Calculated properties

| Formula | Case | Functional | Remark | Result |
|---|---|---|---|---|
| Ge-doped monoclinic ZrO2 (P21/c) with 6.25% of cation sites substituted | clamped to the polar phase's (111) plane at -1% biaxial strain, in its own lowest orientation, one quasi-random Zr30Ge2O64 cell | r2SCAN+rVV10 | the monoclinic phase is strongly distorted | average Bader charge of Ge 2.52 e; average Bader charge of Zr 2.69 e; average Bader charge of O -1.34 e |
| monoclinic (P21/c) ZrO2 with Ge on 12.5% of the cation sites | stress-free, one quasi-random Zr28Ge4O64 cell | r2SCAN+rVV10 | the monoclinic phase is strongly distorted | average Bader charge of Ge 2.52 e; average Bader charge of Zr 2.69 e; average Bader charge of O -1.33 e |
| Ge-doped orthorhombic Pbcn Hf0.5Zr0.5O2 with 18.8% of cation sites doped | stress-free, one quasi-random Hf13Zr13Ge6O64 cell | r2SCAN+rVV10 | - | average Bader charge of Ge 2.54 e; average Bader charge of Hf 2.73 e; average Bader charge of Zr 2.69 e; average Bader charge of O -1.34 e |
| t-phase Hf0.5Zr0.5O2 (space group P42/nmc) with 3.12 cation% Ge | stress-free, one quasi-random Zr16Hf15GeO64 cell | r2SCAN+rVV10 | - | average Bader charge of Ge 2.49 e; average Bader charge of Hf 2.74 e; average Bader charge of Zr 2.70 e; average Bader charge of O -1.36 e |
| t-phase Hf0.5Zr0.5O2 (space group P42/nmc) with 6.25 cation% Ge | clamped to the polar phase's (001) plane at -1% biaxial strain, in its own lowest orientation, one quasi-random Hf15Zr15Ge2O64 cell | r2SCAN+rVV10 | - | average Bader charge of Ge 2.51 e; average Bader charge of Hf 2.73 e; average Bader charge of Zr 2.70 e; average Bader charge of O -1.35 e |
| Hf0.5Zr0.5O2 + 6.25 at.% Ge (cation basis), orthorhombic Pbca, antipolar | stress-free, one quasi-random Hf15Zr15Ge2O64 cell | r2SCAN+rVV10 | - | average Bader charge of Ge 2.49 e; average Bader charge of Hf 2.73 e; average Bader charge of Zr 2.69 e; average Bader charge of O -1.35 e |
| P42/nmc tetragonal ZrO2 containing 3.12% germanium and 3.12% titanium on the metal sites | stress-free, one quasi-random Zr30GeTiO64 cell | r2SCAN+rVV10 | - | average Bader charge of Ge 2.49 e; average Bader charge of Zr 2.70 e; average Bader charge of Ti 2.34 e; average Bader charge of O -1.34 e |